compound & space group & system & method & remark & result \\
\hline
o-HfO$_{2}$ & Pca2$_{1}$ & Hf-site Mg neighboring Hf-site Ti (MgHf–TiHf), in its lowest form at each charge & r²SCAN & the pair may not be bound; not checked against measurements & relaxation volume of the defect with charge -3, electron chemical potential at the VBM 3.5 Å^3; Ω$_{rel}$ for q = -3 with E$_{F}$ at the conduction-band minimum -1.9 Å^3 \\
bixbyite In2O3 & Ia-3 & Mg on In's site next to Si on In's site, in its lowest form at each charge & DD-r2SCAN & not checked against measurements & relaxation volume of the defect with charge 0 -11.8 Å^3; minimum dE_f/dε over defect orientations for biaxial tensile strain in the (001) plane, charge state 0 64 meV/%; maximum dE_f/dε over defect orientations for biaxial tensile strain in the (001) plane, charge state 0 186 meV/%; strain derivative of the defect formation energy for uniaxial stress along [110] (tensile strain positive), charge state 0, minimum over defect orientations -7 meV/%; maximum ∂E$_{form}$/∂ε over orientations, uniaxial tension along [110] with lateral relaxation, charge state 0 69 meV/% \\
rhombohedral perovskite LaAlO$_{3}$ & - & bismuth replacing aluminum, most favourable atomic arrangement for each defect charge & r²SCAN & rough, as the host's stress is far from linear; not checked against measurements & relaxation volume of the defect with charge 0 31.5 Å^3; dE_f/dε for biaxial strain in the (001) plane, tension positive, q = 0 -771 meV/%; strain derivative of the defect formation energy under uniaxial tension along [100], charge state 0 -173 meV/% \\
alpha-Al2O3 & R-3c & Si on Al's site next to Si on Al's site, in its lowest form at each charge & r²SCAN & not checked against measurements & relaxation volume of the defect with charge -2, electron chemical potential at the VBM 21.4 Å^3; Ω$_{rel}$ for q = -2 with E$_{F}$ at the conduction-band minimum 5.5 Å^3; biaxial strain coefficient of the formation energy ((001) plane, tensile strain positive) in charge state -2, Fermi energy at the valence-band maximum -749 meV/%; strain derivative of the defect formation energy under uniaxial tension along [100], charge state -2, Fermi level at the VBM -264 meV/% \\
InP & - & Pt interstitial defect ($\mathrm{Pt_{i}}$), in the lowest form on its migration path & PBEsol & the same calculation in r2SCAN missed its lab check & relaxation volume of the defect with charge 0 12.5 Å^3 \\